DFT results

γ-molybdenum monocarbide was studied in GGA-PBEsol, where its elastic stiffness constant C13 equals 179.2 GPa, its elastic stiffness constant C33 equals 894.0 GPa, its elastic stiffness constant C44 equals 273.8 GPa, its ν (Hill average) equals 0.222, its longitudinal acoustic velocity (polycrystalline average) equals 8.990 km/s and its transverse sound velocity vt of the polycrystalline aggregate equals 5.375 km/s. Experiment gives MoC (hexagonal) a Poisson's ratio of 0.204.

Within GGA-PBEsol, Pt4CoAl5 (P4/mmm) (cell parameters taken from Rh4CoAl5) is found to have an elastic stiffness constant C13 of 267.2 GPa, an elastic stiffness constant C33 of 298.4 GPa, an elastic stiffness constant C44 of 131.0 GPa, a largest on-site spin moment of 0.604 Bohr magnetons and a ν (Hill average) of 0.406.

Within r²SCAN, ZrTaCoSi2 (I-4m2) is found to have an elastic stiffness constant C13 of 122.3 GPa, an elastic stiffness constant C33 of 304.2 GPa, an elastic stiffness constant C44 of 55.32 GPa, a largest on-site spin moment of 1.504 Bohr magnetons, a ν (Hill average) of 0.330 and a longitudinal acoustic velocity (polycrystalline average) of 5.578 km/s.

V3Al (P4/mmm) was studied in N12, where its elastic stiffness constant C13 equals 122.2 GPa, its elastic stiffness constant C33 equals 274.1 GPa, its elastic stiffness constant C44 equals 28.81 GPa, its ν (Hill average) equals 0.355, its longitudinal acoustic velocity (polycrystalline average) equals 6.737 km/s and its transverse sound velocity vt of the polycrystalline aggregate equals 3.196 km/s.

Within GGA-PBEsol, Ce2CuO4 (I4/mmm) is found to have an elastic stiffness constant C13 of 79.50 GPa, an elastic stiffness constant C33 of 258.4 GPa, an elastic stiffness constant C44 of 40.55 GPa, a largest on-site spin moment of 0.568 Bohr magnetons, a ν (Hill average) of 0.317 and a longitudinal acoustic velocity (polycrystalline average) of 5.745 km/s.

Within GGA-PBEsol, SrAg2S2 (P-3m1) is found to have an elastic stiffness constant C13 of 44.76 GPa, an elastic stiffness constant C33 of 103.2 GPa, an elastic stiffness constant C44 of 22.39 GPa, a ν (Hill average) of 0.323, a longitudinal acoustic velocity (polycrystalline average) of 4.205 km/s and a transverse sound velocity vt of the polycrystalline aggregate of 2.151 km/s.

Within GGA-PBEsol, KLuS2 (R-3m) is found to have an elastic stiffness constant C13 of 26.28 GPa, an elastic stiffness constant C33 of 85.02 GPa, an elastic stiffness constant C44 of 30.81 GPa, a ν (Hill average) of 0.230, a longitudinal acoustic velocity (polycrystalline average) of 4.373 km/s and a transverse sound velocity vt of the polycrystalline aggregate of 2.590 km/s.

Within AM05, α-Ta2C (P-3m1) is found to have an elastic stiffness constant C13 of 153.7 GPa, an elastic stiffness constant C33 of 530.5 GPa, an elastic stiffness constant C44 of 140.0 GPa, a ν (Hill average) of 0.269, a longitudinal acoustic velocity (polycrystalline average) of 5.625 km/s and a transverse sound velocity vt of the polycrystalline aggregate of 3.161 km/s.